First-principles data

When MgAl2Se4 (I-42m) is calculated with r2SCAN+D4, the ΔEf is -1.15 eV atom⁻¹.
When ordered ZrPtSTe2.5Se0.5 (#8) is calculated with GGA-PBEsol (remark: doubtful: it includes the strain energy of another functional's geometry), the ΔEf is -0.68 eV atom⁻¹.
When ordered Cd0.2Mg0.8S0.4Se0.6 (#44) is calculated with PET-MAD-S 1.6 (machine-learned potential), the ΔEf is -1.40 eV atom⁻¹.
We ran r2SCAN+D3(BJ) on ordered GaTe0.5S0.5 (#160) and found that its ΔEf is -0.54 eV atom⁻¹.
When PtFrH2 (#63) is calculated with HSE06, the ΔEf is -0.35 eV atom⁻¹.
When KRb5O2Te (#123) is calculated with SevenNet-l3i5 (machine-learned potential), the ΔEf is -0.98 eV atom⁻¹.
Experimentally, ZnGeAs2 (I-42d) has a formation enthalpy of -0.19 eV/atom. When zinc germanium arsenide (#160) is calculated with GGA-PBEsol, the ΔEf is -0.07 eV atom⁻¹.
When Cu3Rh2 (#139) is calculated with r²SCAN, the ΔEf is 0.09 eV atom⁻¹.
When Mg4Zn4S7Se (P3m1) is calculated with PET-OMat-S (machine-learned potential), the ΔEf is -1.08 eV atom⁻¹.
When LaNiIn2Si (Imm2) is calculated with WC (remark: doubtful: it includes the strain energy of another functional's geometry), the ΔEf is -0.36 eV atom⁻¹.
We ran MACE-MPA-0+D3(BJ) (machine-learned potential) on TaLaBa2O6 (#148) and found that its ΔEf is -3.33 eV atom⁻¹.
We ran r2SCAN+rVV10+SOC on Al4NP2As (Pmm2) and found that its ΔEf is -0.71 eV atom⁻¹.
When SnGe2Si2 (Cm) is calculated with optPBE-vdW, the ΔEf is 0.08 eV atom⁻¹.
We ran PET-OMat-S (machine-learned potential) on IrPtGe (F-43m) and found that its ΔEf is -0.27 eV atom⁻¹.
We ran optB86b-vdW on La2Mn2O3Te2 (Immm) (remark: doubtful: it includes the strain energy of another functional's geometry) and found that its ΔEf is -2.11 eV atom⁻¹.
We ran SOGGA11 on Ba6STeSe4 (C2/m) (remark: doubtful: it includes the strain energy of another functional's geometry) and found that its ΔEf is -1.93 eV atom⁻¹.